Computed values

[PBEsol ΔSCF on HSE06 geometries] Al2O3 on As-terminated In0.5Ga0.5As(001), O atom (bonded to 3 Al at 1.75 to 1.82 Å; 3.4 Å from the defect's centre; 2.1 Å into the amorphous Al2O3 from the interface) at interstitial H (charge +1; 0.3 Å into the amorphous Al2O3 from the interface) in a stack (remark: atoms' shifts narrowly missed their lab check; one small model of the interface; the alloy is an ordered stand-in; includes a wider rearrangement of the stack): core-level O 1s binding-energy shift (relative to the mean line inside the amorphous Al2O3 without the defect) = 0.23 eV, initial-state part of the O 1s shift (relative to the mean line inside the amorphous Al2O3 without the defect) = 0.52 eV, final-state (screening) part of the O 1s shift (relative to the mean line inside the amorphous Al2O3 without the defect) = -0.29 eV
[HSE06 ΔSCF on r²SCAN geometries] amorphous indium-gallium oxide (1:2 In:Ga), O atom (neighbours Ga at 1.86 Å (which has 4 O), In at 2.09 Å (5 O), In at 2.18 Å (4 O); 2.62 Å from the defect) at an O vacancy holding one H (charge -1; as H on metal; the missing O was bonded to 2 In and 1 Ga; nearest metals In at 1.6 Å, Ga at 1.8 Å, In at 2.5 Å, Ga at 3.1 Å and Ga at 3.3 Å) (remark: not checked against measurements; a learned potential made the glass; metals trap two of the electrons, and in HSE06 such forms are almost never as stable as charge +1; without the cell's charged background, about 0.2 eV higher per unit of positive charge): core-level O 1s binding-energy shift (relative to its element's mean in the defect-free film) = -0.81 eV
[PBEsol ΔSCF on r²SCAN geometries] ZrHfO4 in Pc, (W_Hf + La_Zr) complex, polar orthorhombic phase, Hf and Zr in alternate (001) planes, charge +1, atom: O with 1 W at 1.84 Å, 1 Hf at 2.36 Å and 1 Zr at 2.39 Å, 1.8 Å from the defect (remark: such values missed their lab check): core-level O 1s binding-energy shift (relative to the same site in the perfect crystal) = 1.04 eV, core-level O 1s binding-energy shift (relative to the mean over O's sites in the perfect crystal) = 0.81 eV
[r²SCAN ΔSCF] monoclinic HfO2, (V_O + Ba_Hf) complex, charge -2, on the O site with 3 Hf at 2.04 to 2.14 Å, atom: O with 2 Hf at 1.94 to 2.04 Å and 1 Ba at 2.39 Å, 2.4 Å from the defect (remark: such values missed their lab check): core-level O 1s binding-energy shift (relative to the same site in the perfect crystal) = -1.11 eV, core-level O 1s binding-energy shift (relative to the mean over O's sites in the perfect crystal) = -1.36 eV, initial-state part of the O 1s shift (relative to the same site in the perfect crystal) = -1.08 eV, final-state (screening) part of the O 1s shift (relative to the same site in the perfect crystal) = -0.03 eV
[PBEsol ΔSCF on HSE06 geometries] amorphous Al2O3 film on amorphous InGa3Zn2O8, O atom (bonded to 1 Al at 1.81 Å, 1 Ga at 1.82 Å and 1 In at 2.24 Å; 1.9 Å from the defect's centre; 0.6 Å into the amorphous InGa3Zn2O8 from the interface) at an O vacancy (charge +2; 0.2 Å into the amorphous InGa3Zn2O8 from the interface) in a stack (remark: atoms' shifts narrowly missed their lab check; one small model of the interface; includes a wider rearrangement of the stack): core-level O 1s binding-energy shift (relative to the same atom without the defect) = 0.19 eV, initial-state part of the O 1s shift (relative to the same atom without the defect) = 0.01 eV, final-state (screening) part of the O 1s shift (relative to the same atom without the defect) = 0.18 eV
[PBEsol ΔSCF on r²SCAN geometries] hexagonal La2O3, point defect Bi_La, charge +2, on the O site with 4 La at 2.37 to 2.45 Å, atom: O with 1 Bi at 2.21 Å and 5 La at 2.65 to 3.25 Å, 2.2 Å from the defect (remark: such values missed their lab check): core-level O 1s binding-energy shift (relative to the same site in the perfect crystal) = 0.83 eV, core-level O 1s binding-energy shift (relative to the mean over O's sites in the perfect crystal) = 0.57 eV
[RPBE ΔSCF on r²SCAN+rVV10 geometries] pristine Al(111), O atom (bonded to C, and to Al of the surface) of intact adsorbed hexafluoroacetylacetone (enol), θ = 0.91 nm⁻² (remark: not checked against measurements): core-level O 1s binding-energy shift (relative to O bonded to C in gaseous Hhfac, after adding the adsorbate-free surface's work function) = -3.23 eV
[HSE06 ΔSCF on r²SCAN geometries] a-In–Ga–Zn–O with cation ratio In:Ga:Zn = 1:3:6, O atom (neighbours Zn at 1.98 Å (which has 4 O), Zn at 1.99 Å (4 O), Zn at 2.01 Å (4 O), In at 2.18 Å (3 O); 1.54 Å from the defect) at an O vacancy (charge 0; the missing O was bonded to 1 In, 1 Ga and 2 Zn; nearest metals In at 1.6 Å, Ga at 1.9 Å, Zn at 2.1 Å, Zn at 2.1 Å and Zn at 3.5 Å) (remark: not checked against measurements; a learned potential made the glass): core-level O 1s binding-energy shift (relative to its element's mean in the defect-free film) = -0.04 eV
[r²SCAN ΔSCF on HSE06 geometries] amorphous Al2O3 film on amorphous In3GaZn2O8, O atom (bonded to 1 H at 0.97 Å, 1 Al at 2.08 Å, 1 Zn at 2.08 Å and 1 Ga at 2.12 Å; bonded to the added H; 0.6 Å into the amorphous In3GaZn2O8 from the interface) at Ti on In's site with added H (charge +2; 1.9 Å into the amorphous In3GaZn2O8 from the interface) in a stack (remark: atoms' shifts narrowly missed their lab check; one small model of the interface): core-level O 1s binding-energy shift (relative to the same atom without the defect) = 2.35 eV
[r²SCAN ΔSCF on r²SCAN+rVV10 geometries] pristine anatase TiO2(101), O atom (in C3H7O; bonded to C, and to Ti of the surface) of the adsorbed product of the step Ti(OiPr)4 → Ti(OiPr)3* + OiPr*, θ = 0.86 nm⁻² (remark: not checked against measurements; the product may have lower forms): core-level O 1s binding-energy shift (relative to O bonded to C and Ti in gaseous Ti(OiPr)4) = 0.03 eV, initial-state part of the O 1s shift (relative to O bonded to C and Ti in gaseous Ti(OiPr)4) = 1.52 eV, final-state (screening) part of the O 1s shift (relative to O bonded to C and Ti in gaseous Ti(OiPr)4) = -1.49 eV
[r²SCAN ΔSCF] amorphous indium-gallium oxide (1:5 In:Ga), O atom (neighbours Ga at 1.86 Å (which has 4 O), Ga at 1.89 Å (3 O), In at 2.13 Å (6 O); 2.42 Å from the defect) at an O vacancy holding one H (charge -1; as H on metal; the missing O was bonded to 1 In and 2 Ga; nearest metals Ga at 1.4 Å, Ga at 1.6 Å, In at 2.4 Å, Ga at 2.9 Å and Ga at 3.4 Å) (remark: not checked against measurements; a learned potential made the glass; metals trap two of the electrons, and in HSE06 such forms are almost never as stable as charge +1; without the cell's charged background, about 0.2 eV higher per unit of positive charge): core-level O 1s binding-energy shift (relative to its element's mean in the defect-free film) = -0.72 eV
[PBEsol ΔSCF on HSE06 geometries] amorphous HfO2 on amorphous In3GaZn2O8, O atom (bonded to 3 Hf at 2.03 to 2.14 Å; 2.7 Å from the defect's centre; 4.0 Å into the amorphous HfO2 from the interface) at interstitial O (charge -2; 2.7 Å into the amorphous HfO2 from the interface) in a stack (remark: atoms' shifts narrowly missed their lab check; one small model of the interface; includes a wider rearrangement of the stack; atoms move off their sites): core-level O 1s binding-energy shift (relative to the same atom without the defect) = -0.91 eV, initial-state part of the O 1s shift (relative to the same atom without the defect) = -0.87 eV, final-state (screening) part of the O 1s shift (relative to the same atom without the defect) = -0.04 eV
[HSE06 ΔSCF on r²SCAN geometries] amorphous In-Ga-Zn oxide (In:Ga:Zn = 2:1:3), O atom (neighbours Zn at 1.91 Å (which has 4 O), Zn at 1.91 Å (4 O), In at 2.02 Å (5 O)), defect-free, quenched sample 5 (remark: not checked against measurements; a learned potential made the glass): core-level O 1s binding-energy shift (relative to its element's mean in the defect-free film) = -0.60 eV
[r²SCAN ΔSCF] a-In–Ga–Zn–O with cation ratio In:Ga:Zn = 1:4:1, O atom (neighbours Ga at 1.79 Å (which has 3 O), Zn at 1.92 Å (4 O), In at 2.22 Å (6 O); 2.28 Å from the defect) at an O vacancy holding one H (charge +1; as H on metal; the missing O was bonded to 1 In, 1 Ga and 1 Zn; nearest metals Ga at 1.9 Å, In at 2.1 Å, Zn at 2.2 Å, Ga at 3.5 Å and Zn at 3.6 Å) (remark: not checked against measurements; a learned potential made the glass; without the cell's charged background, about 0.2 eV higher per unit of positive charge): core-level O 1s binding-energy shift (relative to its element's mean in the defect-free film) = -0.53 eV
[HSE06 ΔSCF] amorphous HfO2 on amorphous InGaZnO4, O atom (bonded to 1 H at 0.97 Å, 1 Zn at 2.01 Å and 1 In at 2.10 Å; bonded to the added H; 6.7 Å into the amorphous InGaZnO4 from the interface) at interstitial H (charge +1; 6.8 Å into the amorphous InGaZnO4 from the interface) in a stack (remark: atoms' shifts narrowly missed their lab check; one small model of the interface): core-level O 1s binding-energy shift (relative to the mean line inside the amorphous InGaZnO4 without the defect) = 1.41 eV
[HSE06 ΔSCF on r²SCAN geometries] amorphous In-Ga-Zn oxide (In:Ga:Zn = 3:2:1), O atom (neighbours Ga at 1.93 Å (which has 4 O), In at 2.18 Å (6 O), In at 2.26 Å (4 O), In at 2.27 Å (6 O); 2.56 Å from the defect) at an O vacancy (charge 0; the missing O was bonded to 2 In and 1 Ga; nearest metals In at 1.5 Å, In at 1.8 Å, Ga at 2.2 Å, In at 3.6 Å and Ga at 3.7 Å) (remark: not checked against measurements; a learned potential made the glass; the structure isn't a minimum in HSE06): core-level O 1s binding-energy shift (relative to its element's mean in the defect-free film) = -0.25 eV
[r²SCAN ΔSCF on r²SCAN+rVV10 geometries] amorphous SiO2 with surface densities of 2.1 OSi(CH3)3 and 2.1 OH per nm², O atom (in C3H6O2; bonded to H and C; donating an H bond to O) of reacted EtCOOH (turned into C4H9O2 (with CH3 from the slab, on Si)), θ = 0.69 nm⁻² (remark: not checked against measurements; one small patch, and a learned potential made the glass; the surface is metastable, as it has a lower form; other products may be lower): core-level O 1s binding-energy shift (relative to O bonded to H and C in gaseous EtCOOH) = -2.66 eV, initial-state part of the O 1s shift (relative to O bonded to H and C in gaseous EtCOOH) = -1.49 eV, final-state (screening) part of the O 1s shift (relative to O bonded to H and C in gaseous EtCOOH) = -1.17 eV
[PBEsol ΔSCF on r²SCAN+rVV10 geometries] Ge(100)-(2×1), with one OH and one H on each dimer, and every OH on the same side of the row, O atom (in C5H2F6O2; bonded to C, and to Ge of the surface; accepting an H bond from O) of reacted hexafluoroacetylacetone (enol) (turned into C5H3F6O3 (with OH from the slab, on Ge)), coverage 0.78 per nm² (remark: not checked against measurements; other products may be lower): core-level O 1s binding-energy shift (relative to O bonded to C in gaseous Hhfac) = -2.58 eV
[LAK ΔSCF on r²SCAN geometries] TiN(001)/m-ZrO2(010)/TiN(001) (+5.5 O/nm²), O atom (bonded to 3 Zr at 2.09 to 2.11 Å; 2.8 Å from the defect's centre; 4.7 Å into the monoclinic ZrO2(010) from the electrode's outer plane) at interstitial O (4.3 Å into the monoclinic ZrO2(010) from the electrode's outer plane) in a stack (remark: atoms' shifts narrowly missed their lab check; one small model of the interface; includes a wider rearrangement of the stack): core-level O 1s binding-energy shift (relative to the same atom without the defect) = -0.36 eV
[HSE06 ΔSCF] amorphous Al2O3 film on amorphous InGaZnO4, O atom (bonded to 1 S at 1.67 Å, 1 Al at 2.01 Å and 1 In at 2.06 Å; bonded to the added S; 1.7 Å into the amorphous InGaZnO4 from the interface) at an O vacancy with added S (charge +2; 1.6 Å into the amorphous InGaZnO4 from the interface) in a stack (remark: atoms' shifts narrowly missed their lab check; one small model of the interface): core-level O 1s binding-energy shift (relative to the same atom without the defect) = 3.32 eV
[HSE06 ΔSCF on r²SCAN geometries] zinc-blende GaAs in F-43m, As on Ga's site next to O on As's site, charge -1, atom: O with 2 Ga at 1.89 Å, part of the defect (remark: such values missed their lab check; one k-point can split like atoms by about 0.3 eV): core-level O 1s binding-energy shift (relative to O on As's site at charge +1) = -1.56 eV
[PBEsol ΔSCF on r²SCAN+rVV10 geometries] pristine W(110), O atom (in C8H10O2Ru; bonded to C, and to W of the surface) of the adsorbed product of the step Ru(dmbd)(CO)3 → Ru(dmbd)(CO)2* + CO* (dmbd = 2,3-dimethylbutadiene), θ = 0.88 nm⁻² (remark: not checked against measurements; the product may have lower forms): core-level O 1s binding-energy shift (relative to O bonded to C in gaseous Ru(dmbd)(CO)3, after adding the adsorbate-free surface's work function) = -3.40 eV
[LAK ΔSCF on r²SCAN geometries] non-crystalline Ga2O3, O atom (neighbours Ga at 1.82 Å (which has 4 O), Ga at 1.84 Å (5 O), Ga at 2.34 Å (4 O); 2.8 Å from the defect) at an O vacancy (charge 0; the missing O was bonded to 3 Ga; nearest metals Ga at 1.7 Å, Ga at 1.7 Å, Ga at 2.1 Å, Ga at 3.1 Å and Ga at 3.2 Å) (remark: not checked against measurements; a learned potential made the glass): core-level O 1s binding-energy shift (relative to its element's mean in the defect-free film) = -0.82 eV
[PBEsol ΔSCF on HSE06 geometries] ZrO2/SiO2 bilayer on (001) silicon, O atom (bonded to 2 Si at 1.67 to 1.68 Å with an angle of 168°; 1.7 Å from the defect's centre; 2.5 Å into the amorphous SiO2 from the Si/SiO2 interface at the channel's upper face) at interstitial H (charge +1; 1.0 Å into the amorphous SiO2 from the Si/SiO2 interface at the channel's upper face) in a stack (remark: atoms' shifts narrowly missed their lab check; one small model of the interface): core-level O 1s binding-energy shift (relative to the same atom without the defect) = 0.78 eV, initial-state part of the O 1s shift (relative to the same atom without the defect) = 0.98 eV, final-state (screening) part of the O 1s shift (relative to the same atom without the defect) = -0.20 eV